[DFT (r2SCAN)] Os3Si4P3 (Im-3m): average volume per atom = 15 Å³ per atom
[DFT (r2SCAN)] cesium nickel arsenide (Cs5NiAs2) (P-3m1): maximum local magnetic moment = 1.06 Bohr magnetons, magnetization = 0.00 T, magnitude of the spin polarization at the Fermi level = 0.00 %, FM stabilisation energy against the most favourable competing order = -4 meV per magnetic atom
[r2SCAN+rVV10] bismuth indium sulfide (BiInS2) (P21/m): surface energy γ of the lowest-energy face in its most stable termination = 0.38 J m-2, Φ (lowest-energy face, lowest-energy termination) = 4.69 eV
[r2SCAN+rVV10] intermetallic Cs2Ba(20-23) (P63/mmc): work function φ = 2.1 eV
[DFT (r2SCAN)] B2AsP (Cmmm): calculated band gap = 0.7 eV
[hybrid DFT (HSE06)] Sr7BeMn16F48 (Cm): E_f = -3.2 eV atom⁻¹
[r2SCAN+rVV10] Cd30SnSe21S11(100) (Cm) (remark: may be polar): specific surface energy = 0.6 J m-2
[DFT (r2SCAN)] hafnium titanium nitride (HfTi4N5) (R-3m): E_f = -1.9 eV atom⁻¹